First-principles data

[HSE06 hybrid DFT] Co3Pd2Pt3 in P3m1, trigonal: total magnetic moment per atom = 1.01 μ_B/atom
[HSE06 hybrid DFT] La4Ni3PdO10 in P-1, triclinic: total magnetic moment per atom = 0.22 μ_B/atom